When the reaction Mo(CH2CHCH2)Cp(CO)2* → Mo(cyclo[CCHCHCHCH])(CH2CHCH2)(CO)2* + H* on Mo(110) precovered with 11.4 H per nm² (1.75 nm² cell) is calculated with RPBE//rev-vdW-DF2, the transition-state energy referenced to the vapour-phase reactant is 1.68 eV and the coverage-induced shift of the transition-state energy from its clean-surface value, both relative to the gas phase is 2.73 eV. We ran r2SCAN+rVV10//rev-vdW-DF2 on decomposition of adsorbed Ru(CO)4 to adsorbed Ru(CO)3 and adsorbed CO on Ru(0001) with 3.9 preadsorbed H atoms per nm² (1.02 nm² cell) (remark: the same calculation in rev-vdW-DF2 missed its lab check on clean surfaces' barriers; the search may have missed a lower arrangement of the layer; an earlier saddle may be higher) and found that its transition-state energy referenced to the vapour-phase reactant is -4.34 eV. When the reaction AlH3(N(CH3)3)* → AlH3* + N(CH3)3* on Ir(111) precovered with 11.6 Al per nm² (1.03 nm² cell) is calculated with r2SCAN+rVV10//rev-vdW-DF2 (remark: the same calculation in rev-vdW-DF2 missed its lab check on clean surfaces' barriers; the barrier may be too high, as the path starts above the reactants' lowest state; the saddle has no imaginary mode on a rigid slab; the search may have missed a lower arrangement of the layer), the transition-state energy referenced to the vapour-phase reactant is -1.39 eV. We ran RPBE//rev-vdW-DF2 on HCOOH* dissociation to COOH* + H* on CO/Rh(111) with 6.0 CO species/nm² (1.01 nm² cell) (remark: any barrier to entering the layer is left out) and found that its transition-state energy referenced to the vapour-phase reactant is 0.56 eV.